Compound; Symmetry; Case; Functional; Average lattice thermal conductivity at 300 K for a grain size of 20 nm (BTE, machine-learning potential) [W/m·K]
BeGeSbP; Cc; temperature: 300, grain: 20; Boltzmann equation in PET-MAD, on a structure that the potential relaxed and DFT didn't; 3.19
sinoite (disilicon dinitride oxide); -; temperature: 300, grain: 20; Boltzmann equation in PET-MAD, on a structure that the potential relaxed and DFT didn't; 15.02
lanthanum stannate; Fd-3m, No. 227; temperature: 300, grain: 20; Boltzmann equation in PET-MAD, on a structure that the potential relaxed and DFT didn't; 2.41
Y3ScO6; Ia-3; temperature: 300, grain: 20; Boltzmann equation in PET-MAD, on a structure that the potential relaxed and DFT didn't; 3.08